Simulation summary

C on B's site next to Si on B's site in BN (F-43m) (charge +1, spin 1/2, about Cs symmetry, nucleus: B with 4 N at 1.55 to 1.60 Å, 2.57 Å from the atom with the most spin, mean of 2 alike) was studied in r2SCAN on HSE06 geometries (remark: this charge is never the stable one), where its boron-11 quadrupole coupling constant (QCC) equals 0.59 MHz and its local spin population from Voronoi analysis equals 0.009 electrons.